Simulation summary

DFT-PBEsol run on W4BSe [#119] (remark: doubtful: it includes the strain energy of another functional's geometry) finished: formation energy = 0.82 eV/atom
DFT (LDA) run on SnAs2S2Te2 [#119] (remark: doubtful: it includes the strain energy of another functional's geometry) finished: formation energy = 0.03 eV/atom
DFT-r2SCAN run on KCaI3 (potassium calcium iodide) [#127] finished: formation energy = -1.90 eV/atom
PBE+U run on KFeGeO4 [P31c] finished: formation energy = -2.01 eV/atom
DFT-PBE run on VTaO4 [R-3m] finished: formation energy = -2.40 eV/atom
DFT-PBEsol run on CdLiBi [P4/nmm] finished: formation energy = -0.23 eV/atom
DFT-PBE run on Ga2AlAs2Sb [#8] finished: formation energy = -0.30 eV/atom
PET-OMat-S (machine-learned potential) run on RuPtAgAl [P-43m] finished: formation energy = -0.14 eV/atom
DFT-PBE run on TiTaC (titanium tantalum carbide) [#160] (remark: doubtful: it includes the strain energy of another functional's geometry) finished: formation energy = -0.61 eV/atom
SevenNet-l3i5 (machine-learned potential) run on InAlS3 (indium aluminum sulfide) [#155] finished: formation energy = -0.75 eV/atom
DFT-PBE run on BN [#225] finished: formation energy = 0.56 eV/atom [measured: BN (c-BN (cubic)): formation enthalpy -266.8 kJ/mol (298 K, fluorine bomb calorimetry)]
DFT-PBEsol run on TiMo [Cmmm] finished: formation energy = -0.10 eV/atom
DFT-PBE run on NbSnS4 (niobium tin sulfide) [#187] (remark: doubtful: it includes the strain energy of another functional's geometry) finished: formation energy = -0.54 eV/atom
DFT-PBE run on RuNi3GeSi3 [#6] (remark: doubtful: it includes the strain energy of another functional's geometry) finished: formation energy = -0.45 eV/atom
PET-OMat-S (machine-learned potential) run on CdMg3S4 (cadmium magnesium sulfide) [#156] finished: formation energy = -1.23 eV/atom
DFT-r2SCAN run on LaScAl2O6 (lanthanum scandium aluminum oxide) [#225] (remark: doubtful: it includes the strain energy of another functional's geometry) finished: formation energy = -3.42 eV/atom
MACE-MPA-0 (machine-learned potential) run on Cr-Fe-Co-Ni compound CrFe2Co2Ni7 [#115] finished: formation energy = -0.03 eV/atom
PBE+U run on FeOs2VO8 [Cmcm] finished: formation energy = -1.73 eV/atom
DFT (LDA) run on Ge2Si3C5 [R3m] (remark: doubtful: it includes the strain energy of another functional's geometry) finished: formation energy = 0.48 eV/atom
DFT-r2SCAN run on SnSi3Ge4 [#8], Cm ordered phase, 46% dissimilar pairs finished: formation energy = 0.07 eV/atom
PET-OMat-S (machine-learned potential) run on Zr2N (zirconium nitride) [#136] finished: formation energy = -1.31 eV/atom
optB88-vdW run on δ2-MoN finished: formation energy = -0.80 eV/atom [measured: MoN (phase not stated): formation enthalpy -17 kcal/mol]
SevenNet-0 (machine-learned potential) run on MgZnHfSe4 (magnesium zinc hafnium selenide) [#12] finished: formation energy = -1.00 eV/atom
vdW-DF2 run on TaSnS2Se2 [P3m1] (remark: doubtful: it includes the strain energy of another functional's geometry) finished: formation energy = -0.36 eV/atom
LAK run on Pb2Ge3C5 [C2] (remark: doubtful: it includes the strain energy of another functional's geometry) finished: formation energy = 0.87 eV/atom
DFT-r2SCAN run on Nb3Te4 (niobium telluride) [#176] finished: formation energy = -0.56 eV/atom
DFT (LDA) run on In3PAs2 [P3m1] finished: formation energy = -0.21 eV/atom
PET-OMat-S (machine-learned potential) run on ZrPd4Te5Se5 [#156] (remark: doubtful: it includes the strain energy of another functional's geometry) finished: formation energy = -0.41 eV/atom
DFT (LDA) run on AlGa3O6 (aluminum gallium oxide) [#8] finished: formation energy = -2.50 eV/atom
DFT-PBEsol run on PbBiSbTe4 [#119] finished: formation energy = -0.10 eV/atom
DFT-PBE run on Ba2PbSn3O9 (barium lead tin oxide) [#123] finished: formation energy = -1.89 eV/atom
DFT-PBEsol run on CuZrMoO6 [P42nm] finished: formation energy = -2.12 eV/atom